Simulation summary

ThPt5Si (R-3m) | r2SCAN meta-GGA | formation energy -0.84 eV per atom
Rb2NaP (P63/mmc) | r²SCAN+rVV10 | formation energy -0.37 eV per atom
Gd2MnFeC4 (Pmc21) | r2SCAN meta-GGA | formation energy 0.02 eV per atom
MgF2·5H2O (C2/c) | r²SCAN+D3 | formation energy -1.50 eV per atom
Ti2CF2 (P-3m1) | r²SCAN+rVV10 | formation energy -2.44 eV per atom
Mn5Fe2S8 (P-42m) | r²SCAN+rVV10 | formation energy -0.88 eV per atom
Na2Hf2Bi2O (I4/mmm) | r2SCAN meta-GGA | formation energy -1.10 eV per atom
Li4CrO4 (Cmcm) | r2SCAN meta-GGA | formation energy -2.17 eV per atom
LuMgAl (Imma) | r2SCAN meta-GGA | formation energy -0.26 eV per atom
CuBe2F6 (C2/m) | r2SCAN meta-GGA | formation energy -2.88 eV per atom
RbMoN2 (R-3m) | DFT (PBE) | formation energy -0.04 eV per atom
WCoB (Pnma) | DFT (PBE) | formation energy -0.44 eV per atom
Bi2CuO2Br3 (Cmcm) | vdW-DF3-opt2 | formation energy -0.97 eV per atom
Li2IBr (I-42d) | r²SCAN+rVV10 | formation energy -1.54 eV per atom
tetragonal SrCuO2 | r2SCAN meta-GGA | formation energy -1.93 eV per atom
Li2ZrSiO5 (P4/nmm) | r²SCAN+D4 | formation energy -3.05 eV per atom
ScFeH3 (Cmcm) | r2SCAN meta-GGA | formation energy -0.38 eV per atom
La2Ni14Si3 (R32) | r2SCAN meta-GGA | formation energy -0.39 eV per atom
NbS (Pnma) | DFT (PBE) | formation energy -0.96 eV per atom
Li5Ni3Cu12 (R3m) | r2SCAN meta-GGA | formation energy 0.03 eV per atom
Cs2RbBe2TaO6 (P-3m1) | HSE06 hybrid DFT | formation energy -2.32 eV per atom
NaInBi2 (P4/mmm) | r2SCAN meta-GGA | formation energy -0.16 eV per atom
CsLuSe2 (P63/mmc) | HSEsol | formation energy -1.91 eV per atom
Zn4ThN4 (P-3m1) | HSE06 hybrid DFT | formation energy -0.27 eV per atom